Simulation summary

At the PBEsol level, monoclinic Ta2IrNi8 (C2/m) (+1.5% biaxial strain in the (001) plane) shows a cell volume per atom of 12 Å³/atom.
According to MACE-MPA-0 (machine-learned potential), tetragonal ScCrO4 (I4_1/amd) (started as Fddd) has a cell volume per atom of 12 Å³/atom.
At the rev-vdW-DF2 level, orthorhombic HRhS2 (Pmn2_1) (+0.8% biaxial strain in the (010) plane) shows a cell volume per atom of 16 Å³/atom.
At the r2SCAN level, rhombohedral YNi4Ga2Al (R-3m) shows a cell volume per atom of 14 Å³/atom.
According to PBEsol, orthorhombic Fe2Ir5Si (Pbam) (remark: not the ground state) has a cell volume per atom of 13 Å³/atom.
According to PET-MAD-S 1.6 (machine-learned potential), orthorhombic Ta3W13 (Amm2) (+2% uniaxial strain along [010]) has a cell volume per atom of 16 Å³/atom.
According to SevenNet-0 (machine-learned potential), tetragonal Cd3SeTe2 (I4/mmm) has a cell volume per atom of 27 Å³/atom.
At the rigid-ion Morse (force field) level, LiCaFeO3 (C2) shows a cell volume per atom of 11 Å³/atom.